Calculated properties

Zr3Pt3In2Sb (Imm2) by DFT (r2SCAN) -> G 47 GPa, Young modulus 126 GPa
Ni4H3 (I4/mmm) by DFT (r2SCAN) (remark: the magnetic order is undecided) -> maximum local magnetic moment 0.28 μB, saturation magnetisation μ_0M_s 0.00 T, Fermi-level spin polarization magnitude 0.00 %, energy advantage of parallel spin alignment over the best alternative arrangement -4 meV per magnetic atom
CaNaSb (#216) by G0W0 with the Bethe-Salpeter equation (from r2SCAN) -> G0W0-BSE energy of the first direct exciton 2.75 eV
ScGeH<sub>3</sub>CO<sub>3</sub> (#148), (0001) surface plane by r2SCAN+rVV10 -> semilocal IP 6.22 eV, E<sub>vac</sub> − E<sub>CBM</sub> (semilocal DFT) 1.88 eV
TlBaCaY(C<sub>2</sub>O<sub>4</sub>)<sub>4</sub>·8H<sub>2</sub>O (#5) by hybrid DFT (HSE06) -> calculated smallest direct gap 4.60 eV, calculated E<sub>g</sub> (with SOC) 4.57 eV
Ge10Se17F6 (C2) by r2SCAN+rVV10 -> atomic volume 25.9 Å³/atom
Ba2CmMoO6 (P-1) by r2SCAN+U -> ρ 7.67 g/cc, energy relative to competing phases -6 meV/atom
Mo<sub>2</sub>Ta<sub>5</sub>Pd<sub>2</sub>N<sub>6</sub> (#156), (0001) surface plane by DFT (r2SCAN) (remark: on the second side of (0001), with the saddle 0.08 eV below the gas) -> r²SCAN barrier height E<sub>b</sub> for dissociative chemisorption of gaseous H<sub>2</sub> 0 eV
Sc2Zr10Ga4C7Br (R-3m) by DFT-PBEsol -> net spin moment 0.00 Bohr magnetons per atom
Hf<sub>2</sub>Ga<sub>4</sub>Sc<sub>3</sub>NaN<sub>10</sub> (#160) by DFT (r2SCAN) -> calculated electronic band gap 0.00 eV
PrNaTe<sub>2</sub> (#166), (0001) surface plane by r2SCAN+rVV10 (remark: about 1.4 eV more on a face of like energy; 4f levels left out) -> semilocal IP 3.61 eV, E<sub>vac</sub> − E<sub>CBM</sub> (semilocal DFT) 2.24 eV
ZrRuSb (F-43m), neutral Sb vacancy by DFT (r2SCAN) -> change in net magnetic moment per vacancy 0.00 μB
AgCuBeSiTe4 (I-4) by r2SCAN+rVV10 -> atomic volume 26.1 Å³/atom
AlCsSb<sub>4</sub> (#62) by the study of doping limits (r2SCAN, against HSE06's band edges) -> VBM-referenced Fermi energy at the hole-doping limit -0.14 eV, upper limit of the Fermi level under n-type doping, measured down from the CBM -0.60 eV
Na3SrNb4O12 (Im-3) by DFT (r2SCAN) -> formation energy from the elements -2.86 eV per atom
SnTa<sub>3</sub>C<sub>2</sub> (#194) by DFT (r2SCAN) -> atomic volume 14.0 Å³/atom